## Au1 I6 In1 Rb2 [Fm-3m, #225]
PBE results
E<sub>form</sub>: -0.9 eV per atom

## zinc-blende CdTe [F-43m], +1.5% biaxial strain in the (001) plane
HSE06@PBE results
calculated min. direct gap: 1.245 eV
expt.: unstrained CdTe (sphalerite, F-43m): band gap = 1.5 eV (at Γ)

## Al1 Ga2 P3 [Cc, #9], +1.5% uniaxial strain along [001]
PBEsol results
volume per atom: 20 A^3/atom

## C1 Ge1 [P3m1, #156], -1.5% biaxial strain in the (0001) plane
PBEsol results
calculated E<sub>gap</sub>: 1.9 eV

## Bi1 S3 Sb1 [P2<sub>1</sub>/m, #11]
PBE+D3(BJ) results
volume per atom: 25 A^3/atom

## Li2 Nb1 O6 Ta1 [R-3, #148], -1.5% uniaxial strain along [1-100]
PBE results
remark: doubtful
effective mass of electrons: 0.63 m0

## Bi1 S1 Sb1 Te2 [R3m, #160]
PBE+D3(BJ) results
orientationally averaged effective hole mass (harmonic average): 0.167 m0
G<sub>H</sub>: 24.04 GPa
Young's modulus (Voigt–Reuss–Hill average): 60.16 GPa
C<sub>11</sub>: 81.17 GPa
C<sub>12</sub>: 25.84 GPa

## Al1 B1 P2 [P3m1, #156], -2% biaxial strain in the (0001) plane
HSE06@PBE results
calculated E<sub>gap</sub>: 1.1 eV